First-principles data

crystal  space group  case  functional  remark  result
a-InGaZnO4  -  O atom (bonded to 1 In and 3 Zn; 2.48 Å from the defect) at an O vacancy (charge +2; the missing O was bonded to 1 In and 3 Zn; nearest metals Zn at 2.0 Å, In at 2.2 Å, Zn at 2.4 Å, Zn at 2.7 Å and Zn at 3.3 Å)  r2SCAN  not checked against measurements; a learned potential made the glass; includes a lasting rearrangement of the glass; without the cell's charged background, about 0.2 eV higher per unit of positive charge; with the core hole its sign may differ  initial-state O 1s binding energy relative to the average for oxygen in the defect-free film 0.34 eV; defect-induced initial-state shift in the O 1s binding energy of the same atom 0.31 eV
gas-phase dissociation Si(GeH3)(OMe)3 → Si(GeH3)(OMe)2 + OCH3  -  -  PBE0-D3(BJ)//ωB97X-D3(BJ)  not checked against measurements  BDE(0 K) 4.74 eV
an O vacancy near the interface of amorphous HfO2 on amorphous InGa3Zn2O8  -  1.7 Å into the amorphous InGa3Zn2O8 from interface 2, at a site bonded to 2 Ga + 1 In + 1 Zn  HSE06  one site in one model; a metastable level; the glass itself may hold the carrier; includes a wider rearrangement of the stack; not converged with the cell's size; this method missed its lab check  trap energy ET − EV for the +1/0 transition, with respect to the a-InGa3Zn2O8 valence band 2.27 eV; depth of the (+1/0) defect level below the conduction band edge of amorphous InGa3Zn2O8 0.59 eV; trap energy ET − EV for the +1/0 transition, with respect to the a-HfO2 valence band 2.16 eV; depth of the (+1/0) defect level below the conduction band edge of amorphous HfO2 3.40 eV
cubic Cu  Fm-3m  [11-2]-oriented open step edge on the (111) face, unreconstructed, one layer high  PBEsol  not checked against measurements; fitted to a few narrow terraces  step-step interaction coefficient A (energy per unit length A/w², terrace width w) 144 meV Å
an O vacancy near the interface of amorphous HfO2 on amorphous SiO2  -  0.3 Å into the amorphous HfO2 from interface 1, total charge 0, reaction: the O vacancy + H2 → 2 H on its cations  RPBE  one path at one site in one model; the H2 is bound to the site; not checked against measurements  TS energy referenced to the separated reactants, neutral site and gas-phase H2 1.20 eV; energy change from the isolated neutral site and gaseous H2 to the final state -0.03 eV
CH3C(N)NC* → CH3CN* + CN* on Al/Co-terminated CoAl(110)  -  -  rev-vdW-DF2  -  N–C distance in the transition state, breaking bond 1.92 Å; abs(ν_imag) at the TS, rigid slab 364 1/cm; net Bader charge of the adsorbate at the transition state -1.70 e; ZPVE correction to the forward barrier height -0.05 eV
oxygen interstitial at the coincident-site interface joining RuAl(110) to the N-terminated TiN(111) face  -  one solute atom per 1.64 nm², matched at 13:21 surface cells, rotated by 11.3°, TiN strained by 1.7% and -1.2%  r2SCAN  not checked against measurements; an idealized interface, with no sites tried inside the TiN; the host has moments that may be an artifact  bulk-to-free-surface segregation energy of an interstitial solute, bulk RuAl to RuAl fracture surface (negative ⇒ segregation favoured) -2.23 eV
gaseous Rh(acac)  -  name: (acetylacetonato)rhodium  r2SCAN-D4//ωB97X-D3(BJ)  a ground state's spin is unsure  relative electronic energy of the triplet (singlet = 0) 0.08 eV
gas-phase dissociative attachment (e + C3F3 → C2F⁻ + CF2)  -  parent molecule: trifluoropropargyl radical  CCSD(T)//ωB97X-D3(BJ)  not checked against measurements  thermochemical reaction threshold ΔE(0 K) 0.69 eV
O-vacancy defect near the interface between Si4O5N2 and Si(001)  -  0.3 Å into the amorphous Si4O5N2 from interface 1, total charge +1, reaction: Si-H-Si → Si-Si + H on a nearby anion  HSE06  one path at one site in one model; an end point may not be fully relaxed; more than one step, with one saddle converged; the products have a lower arrangement; not checked against measurements  reverse reaction barrier 0.52 eV
gaseous AlH2I  -  name: dihydridoiodoaluminium  ωB97M-V//ωB97X-D3(BJ)  -  cation relaxation energy (E_relaxed − E_neutral geometry) -0.28 eV; E(anion//anion) − E(anion//neutral) -0.50 eV
AlN(10-10), with one F on each top Al and one H on each top N  -  Cl atom (bonded to Hf; one of 4 alike) of intact adsorbed HfCl4, coverage 1.08 per nm²  HSE06 ΔSCF on r2SCAN+rVV10 geometries  its lab check passed, but had no case like this  Cl 2p3/2 core-electron binding energy (CEBE) from the adsorbate-free substrate's vacuum level on a scale anchored to one measured line 204.44 eV
P42/mnm phase of SnO2 containing 1.7×10²¹ hafnium atoms per cm³ in place of 6.25% of its tin atoms  -  periodic array of neutral dopants, at the undoped r2SCAN lattice, no spin-orbit coupling  r2SCAN  not checked against measurements  ΔEV on doping (host-core aligned) 0.001 eV; valence-band-edge spectral weight after doping 100 %; Hf contribution to the valence band maximum 0.0 %; shift of the conduction band minimum on doping, referenced to the host atomic cores 0.239 eV; Bloch spectral weight of the CB edge 95 %; proportion of the CBM wavefunction residing on Hf 1.3 %
amorphous SiO2 with an OH coverage of 4.1 nm⁻²  -  etch step (*O)2SiF2 + HCl(g) → (*O)SiClF2 + *OH (HCl breaking the Si-O back bond), at a site where one Si atom starts bonded to F at 1.58, F at 1.58, O at 1.59, O at 1.61 Å, 1.45 nm² cell  HSE06-D3(BJ)//r2SCAN+rVV10  r2SCAN+rVV10 missed its lab check on barriers; one patch of a glass that a learned potential made; one site of one small amorphous model; the reference surface relaxed to a lower form; the surface is metastable, as it has a lower form  reaction barrier with respect to the adsorbed reactant 1.35 eV; TS energy relative to separated reactants 0.99 eV; activation energy of the reverse reaction 0.77 eV
SiCl2I + Cl channel of gas-phase SiCl3I dissociation  -  -  ωB97M-V//ωB97X-D3(BJ)  not checked against measurements  BDE(0 K) 4.60 eV
otherwise H-covered 4H-SiC(0001)  -  reaction CH3* + H* → CH4(g) (recombinative desorption) at two neighbouring top atoms (Si-CH3 and Si-H), 0.98 nm² cell  r2SCAN+rVV10  not checked against measurements; includes a rearrangement after desorption  volatile by-product desorption energy -0.30 eV
1T-HfS2  P-3m1  germanium substituting for hafnium  DD-RSH-CAM  a charge may not be stable  no-phonon line energy for hole trapping by the defect in charge state -1 1.36 eV; lattice reorganization energy λ (h⁺ capture, initial q = -1) 0.39 eV; mean phonon energy of the q → q + 1 hole-capture transition with q = -1 35 meV; lower-bound Huang-Rhys factor for capture of a hole by the defect with charge -1 11.1; ΔEb (classical, nonradiative hole capture, q = -1) 0.61 eV; luminescence band maximum for radiative capture of a hole by the defect with charge -1 0.97 eV
EtOH adsorbed on GaN(0001), with OH on three in four of the top Ga atoms and H2O on the rest  -  coverage 0.95 per nm², intact  r2SCAN+rVV10  the slab has an unscreened polarization field; the surface is metastable, as it has a lower form  q_ads (Bader, net) 0.04 e; shift in the local vacuum level above the surface upon adsorption -0.24 eV
tetragonal Al4Ca  I4/mmm  disorder due to antisite defects, long-range order parameter 0.75, where 1 is ordered and 0 random  PBEsol  the lattice partly rebuilt itself on relaxing; a cell changed shape, which a film might not allow  typical nearest-neighbour Ca–Ca separation 3.73 Å; typical interatomic distance from calcium to the closest aluminum atom 3.14 Å; typical nearest-neighbour Al–Al separation 2.62 Å
the reaction CH2CHCH2* → CH2CHCH* + H* on Co/Si-terminated CoSi(100) precovered with 13.7 Si per nm²  -  1.17 nm² cell  optB88-vdW//rev-vdW-DF2  the same calculation in rev-vdW-DF2 missed its lab check on clean surfaces' barriers; the surface itself rearranges; the layer rearranges into a higher form than its reference, and a lower one may exist; the barrier may be far too high, as the path may not begin at the reactant's lowest pose  intrinsic activation energy of the surface step, from the adsorbed reactant 1.90 eV
interstitial F in amorphous Ga-Zn oxide (Ga:Zn = 2:1)  -  at a site where it rests at charge -1 as a fluoride ion, with F bonded to Ga at 1.84 Å, Ga at 2.22 Å, Fermi level at the conduction band minimum, against ½F2  HISS  a learned potential made the glass; not checked against measurements; one site in one model  E_f (q = -1) -3.87 eV
pristine Pt(111)  -  HfI4 adsorbed, 1.07 nm² cell  transition-state theory on rev-vdW-DF2//r2SCAN+rVV10  this method missed its lab check on desorption; its electronic state is in doubt  Arrhenius activation energy for molecular desorption (250 °C) 3.62 eV; 150 °C rate constant for desorption as the intact molecule, as log10(k/s⁻¹) -25.4; 250 °C rate constant for desorption as the intact molecule, as log10(k/s⁻¹) -17.1; 350 °C rate constant for desorption as the intact molecule, as log10(k/s⁻¹) -11.5; 450 °C rate constant for desorption as the intact molecule, as log10(k/s⁻¹) -7.5
a shorted capacitor of tetragonal (P4mm) PbTiO3 (001) between Rh-ended RhAl(001) electrodes  -  17 cation planes thick, ending in TiO2, CsCl-type RhAl strained to fit the film, abrupt single-domain model, planes counted from the interface that the polarization points away from  r2SCAN+rVV10  not checked against measurements; the electrode is strained by up to 7.8%  Fermi-level density of states of cation layer 13 0.090 per eV per cation; Fermi-level density of states of cation layer 14 0.0039 per eV per cation; Fermi-level density of states of cation layer 15 0.39 per eV per cation; Fermi-level density of states of cation layer 16 0.040 per eV per cation; Fermi-level density of states of cation layer 17 0.27 per eV per cation
Pca21-phase HfO2 with W on 6.25% and vacancies on 3.12% of the cation sites, the vacancies compensating the dopant charge  -  stress-free, one quasi-random Hf29W2O64 cell  LDA  not checked against measurements  calculated band gap (counting any defect levels) 2.40 eV
a free-standing (0001) film of 12 cation layers cut from α (corundum, R-3c) Al2O3  -  indexed on a 4.8 × 4.8 × 13.0 Å cell, bare  r2SCAN+rVV10  the same calculation in HSE06 missed its lab check; the k-mesh can miss a band edge  IE from the bulk valence band edge (two-face mean) 6.73 eV
CH3CH2CHC adsorbed at the Al-terminated γ-TiAl(110) surface  -  -  rev-vdW-DF2  -  total net Bader charge summed over the adsorbate atoms -2.02 e; ΔΦ (after minus before adsorption) at one adsorbate per 1.37 nm² -0.12 eV; highest adsorbate normal-mode frequency (harmonic approximation) 3008 1/cm
the Σ3 (11-1)/(-1-15)[1-10] asymmetric tilt grain boundary in fcc Ir  -  -  LAK + Landauer transport  the same calculation in r2SCAN missed its lab check  Sharvin-corrected specific resistance 0.517 fΩ m²; mean reflection coefficient for electrons arriving from the (11-1) grain 48.0 %; mean reflection coefficient for electrons arriving from the (-1-15) grain 51.9 %; area-normalized Landauer conductance 0.9653 ×10¹⁵ S/m²
freestanding (111)-oriented nonpolar Pbcn Hf0.5Zr0.5O2 thin film with a thickness of 5 cation layers  -  indexed on a 4.9 × 5.7 × 5.2 Å cell, Hf and Zr in alternate planes, at +3% biaxial strain, bare  PBEsol on r2SCAN+rVV10 geometries  not checked against measurements  energy of the corresponding bulk at the same strain with respect to unstrained monoclinic (P21/c) bulk 206.6 meV per cation
Al2O3 film on the As-terminated In0.5Ga0.5As(001) substrate  -  Al atom (bonded to 4 O at 1.82 to 2.01 Å and 1 As at 2.50 Å; 1.3 Å into the amorphous Al2O3 from the interface) in a stack  r2SCAN ΔSCF on HSE06 geometries  atoms' shifts narrowly missed their lab check; one small model of the interface; the alloy is an ordered stand-in; the frozen core made Al's shifts 12% off in test molecules  ΔEB(Al 2p) referenced to the average line position inside the a-Al2O3 layer -0.68 eV
clean c-TaN(100) with a distorted structure  -  N atom (bonded to N, and to Ta of the surface) of intact adsorbed N2O, coverage 0.65 per nm²  r2SCAN ΔSCF on r2SCAN+rVV10 geometries  its lab check passed, but had no case like this; the thin slab distorts; the surface is metastable, as it has a lower form; the slab is probably too thin, so it may be 0.4 eV off; at best metastable, as a reacted form is lower  N 1s binding energy (referenced to the Fermi level, calibrated to one measured line) 397.18 eV; ΔBE(N 1s) vs. the substrate peak -1.24 eV; N 1s CLS in the initial-state approximation, relative to the substrate peak -1.43 eV; N 1s final-state shift vs. the substrate line 0.19 eV
a-InGaZnO (In:Ga:Zn = 2:2:1)  -  28 In atoms, defect-free, quenched sample 6  r2SCAN with semicore states  such values missed their lab check, which had only other elements; a learned potential made the glass  mean absolute C_Q(¹¹⁵In) (all sites) 238 MHz; ¹¹⁵In QCC C_Q (mean magnitude over the 18 atoms with an oxygen coordination number of 5) 232 MHz; ¹¹⁵In QCC C_Q (mean magnitude over the 9 atoms with an oxygen coordination number of 6) 248 MHz
amorphous In-Ga-Zn oxide (In:Ga:Zn = 1:3:2)  -  O atom (bonded to 2 Ga and 1 Zn; 2.96 Å from the defect) at an O vacancy holding one H (charge +1; as H on metal; the missing O was bonded to 1 Ga and 3 Zn; nearest metals Ga at 1.7 Å, Zn at 2.1 Å, Zn at 2.1 Å, Zn at 2.3 Å and Ga at 3.0 Å)  r2SCAN  such values missed their lab check; a learned potential made the glass  ¹⁷O quadrupolar coupling constant C_Q 4.65 MHz; EFG asymmetry parameter η 0.37